Calculations on AlB2-type niobium diboride with RPBE (remark: not checked against measurements) yield a (ħω_p,a)² of 67.3 eV² and a squared Drude plasma frequency (ħω_p)² along c of 71.8 eV².

Calculations on a threefold-coordinated Si atom bonded to two Ge and one O close to the interface between a HfO2/SiO2 bilayer and Si0.75Ge0.25(001) epitaxially strained to Si (0.4 Å into the Si0.75Ge0.25 from interface 4, the lower (001) face of Si0.75Ge0.25 against SiO2, total charge 0, reaction: Si-F + H2O → Si-OH + HF) with r²SCAN+rVV10 + transition-state theory with a kT/h prefactor (remark: one path at one site in one model; not checked against measurements) yield a log10 of the forward rate constant (s⁻¹) from the ZPE-corrected barrier at 125 °C of -17.1, a log10 of the forward rate constant (s⁻¹) from the ZPE-corrected barrier at 400 °C of -4.6, a log10 k_r (s⁻¹, ZPE-corrected, T = 125 °C) of 8.9 and a log10 k_r (s⁻¹, ZPE-corrected, T = 400 °C) of 10.8.

Calculations on the first transition state in the aqueous cleavage of the Si-O bond of Si(OH)3-OGa(OH)2(H2O) (a cluster model of a silicate of Ga) by F⁻ (3 further explicit waters, etchant at 1 mol/L, associative path; at this point: Si-F forms) with B3LYP-D4/C-PCM yield a r(Si–O_leaving) of 1.696 Å, a magnitude of the imaginary frequency ν‡ of 167 cm⁻¹, a Si···F distance for the bond being formed of 2.363 Å and a bond angle between the attacking and departing groups of 175 degrees.

With ωB97M-V//ωB97X-D3(BJ), we obtain for gaseous SeO2F2 (name: difluorodioxoselenium) a weight of O-centered 2p orbitals in the relaxed anion's excess-electron orbital of 35 %, a weight of F-centered 2p orbitals in the relaxed anion's excess-electron orbital of 27 %, a weight of Se-centered 4s orbitals in the relaxed anion's excess-electron orbital of 17 %, a weight of Se-centered 4p orbitals in the relaxed anion's excess-electron orbital of 16 % and an rms radius of the added electron's orbital at the anion equilibrium geometry of 1.7 Å.

Calculations on the point defect Sb_Zr in zircon (ZrSiO4) with DD-RSH-CAM (remark: this method missed its lab check) yield a trap level E_t − E_v (+/−) of 4.03 eV and a trap depth E_c − E_t (+/−) of 3.94 eV.

Calculations on a bilayer of H-WSTe (Te-W-S from the bottom) on MoSe2 in AbA AcA stacking (bottom-up stacking notation, uppercase anions, strained into a commensurate 1×1 cell) with optB86b-vdW (remark: not checked against measurements; sensitive to the choice of valence shells) yield a ΔE_tot w.r.t. AbA BaB stacking of 81.63 meV per unit cell and an interlayer spacing d (between the facing atomic planes) of 3.921 Å.

With ωB97M-V without VV10//ωB97X-D3(BJ), we obtain for gaseous TeBr3 (name: tellurium tribromide) an electric dipole moment of 1.09 D.

Calculations on wurtzite-type GaN containing Hf at 12.5% of cation sites and charge-balancing cation vacancies at 4.17% of cation sites (stress-free, one Ga40Hf6N48 SQS, homogeneous ferroelectric reversal along the path through the layered-hexagonal nonpolar reference) with LDA (remark: the same calculation in r2SCAN+rVV10 missed its lab check; real films switch at far lower fields) yield an ideal coercive field from the steepest point of the switching energy profile, forward of 26.8 MV/cm and an ideal coercive field from the steepest point of the switching energy profile, backward of 27.0 MV/cm.

With r²SCAN molecular dynamics, we obtain for the recoil ejection of SiCl from the surface of Si(111) with one Si-H bond per outermost atom, of which 7.8 per nm² are converted to Si-Cl (SiCl group with 3 Si–Si bonds to the solid and its Si at 2.06 Å below the outermost atom, launched as a whole with 8.435 eV along the outward normal, 1.15 nm² surface cell, T = 0 K, single trajectory) a potential energy gain after 10.16 fs of 0.83 eV, a potential energy gain after 21.43 fs of 2.54 eV, a potential energy gain after 36.61 fs of 4.56 eV, a potential energy gain after 53.55 fs of 5.82 eV, a potential energy gain after 78.44 fs of 6.31 eV and a potential energy gain after 106.33 fs of 7.10 eV.

With HSE06, we obtain for the point defect Cr_Al in α-alumina (μ_tot(q = -1) = 4 μB, μ_tot(q = -2) = 5 μB) (remark: from an extrapolated curve; such barriers missed their lab check, and real ones can be far lower) a Marcus barrier for electron capture in charge state -1 of 0.30 eV.

Calculations on the gas-phase reaction TaH3Cp2 → TaH3Cp + Cp with a collision-limit estimate on ωB97M(2)//PBE0-D3(BJ) with Lindemann falloff (remark: not checked against measurements; far from the other functionals) yield a decadic logarithm of the maximum rate coefficient in s⁻¹ at 300 °C in 100 Pa of N2 of -23.3.

With rev-vdW-DF2//r²SCAN+rVV10, we obtain for the etch reaction MgF2(s) + H2(g) → MgHF(g) + HF(g) of MgF2(s) (P42/mnm) (remark: only r2SCAN+rVV10 has a lab check's verdict) a total reaction energy per atom removed of 5.41 eV.

With PBE0-D3(BJ)//ωB97X-D3(BJ), we obtain for the gas-phase dissociative electron attachment e⁻ + TiMeCl2 → TiMeCl + Cl⁻ (remark: not checked against measurements) a thermodynamic energy threshold E_thr at 0 K of 1.24 eV.

With RPA+rSE@PBEsol//r²SCAN+rVV10, we obtain for HfCl4/α-cristobalite SiO2(101), single-silanol density 4.9 nm⁻² (coverage 0.61 × 10¹⁴ cm⁻², molecular state) (remark: not checked against measurements) a binding energy to the surface (negative if bound) of -1.18 eV.

Calculations on initially clean Ni(100) after adsorption of 16.7 S atoms per nm² (0.96 nm² supercell) with rev-vdW-DF2//r²SCAN+rVV10 (remark: a rebuilt layer, which a real surface needn't reach; its electronic state is in doubt; r2SCAN+rVV10 missed its lab check on level shifts) yield a surface work function of 5.33 eV and a change in surface work function compared with the surface before modification of 0.13 eV.

Calculations on (Mg, Mo)-codoped AlN in the rocksalt structure (12.5% and 4.17% of cation sites, respectively) (zero pressure, one Al40Mg6Mo2N48 SQS) with HSE06 on r²SCAN+rVV10 geometries (remark: not checked against measurements) yield a valence band offset relative to the wurtzite phase (anion-aligned) of 0.19 eV and a conduction band edge position relative to the wurtzite conduction band edge, aligned at the anions of -0.20 eV.